a-GeSe₂, one HF molecule, at one cell's bottleneck, in a ring of 10 Ge and 10 Se atoms, centred 2.55 Å from the nearest atom of the undisturbed glass, closest contact H to Se 2.11 Å, at the transition state
functional: r2SCAN+rVV10
remark: a learned potential made the glass
Bader charge of the molecule: -0.12 e
bond length in the molecule: 0.967 Å
largest displacement of an atom of the glass: 0.49 Å
strain energy of the glass: 0.19 eV

a-LaAlO₃, one N2 molecule, lowest-energy interstitial site of one cell, centre 2.43 Å from the nearest pristine host atom, shortest contact with the host N···O 2.57 Å, static configuration
functional: r2SCAN+rVV10
remark: a learned potential made the glass; bonds of the glass change
Bader charge of the molecule: -0.15 e
bond length in the molecule: 1.118 Å
largest displacement of an atom of the glass: 0.92 Å
strain energy of the glass: 0.43 eV
strain energy that stays once the gas is removed: 0.04 eV

a-Hf₂Si₂O₅N₂, one H2O molecule, saddle point at a single cell's diffusion bottleneck, whose center is 1.18 Å from the closest atom of the guest-free glass, closest contact d(H–O) = 1.79 Å
functional: r2SCAN+rVV10
remark: a learned potential made the glass; bonds of the glass change; for the intact gas, which may also react with the glass; the gas reacts beyond the saddle
Bader charge of the molecule: 0.03 e
longest bond length in the molecule: 0.997 Å
largest displacement of an atom of the glass: 1.29 Å
strain energy of the glass: 3.54 eV

amorphous GeS2, one CO2 molecule, at one cell's lowest site, centred 3.14 Å from the nearest atom of the undisturbed glass, closest contact O to S 3.13 Å, at rest
functional: r2SCAN+rVV10
remark: a learned potential made the glass
Bader charge of the molecule: -0.03 e
longest bond length in the molecule: 1.171 Å
largest displacement of an atom of the glass: 0.05 Å
strain energy of the glass: 0.01 eV

a-Nb₂O₅, one N2 molecule, at one cell's bottleneck, in a ring of 6 Nb and 6 O atoms, centred 2.14 Å from the nearest atom of the undisturbed glass, closest contact N to O 2.55 Å, at the transition state
functional: r2SCAN+rVV10
remark: a learned potential made the glass; bonds of the glass change
Bader charge of the molecule: -0.03 e
bond length in the molecule: 1.114 Å
largest displacement of an atom of the glass: 0.76 Å
strain energy of the glass: 0.28 eV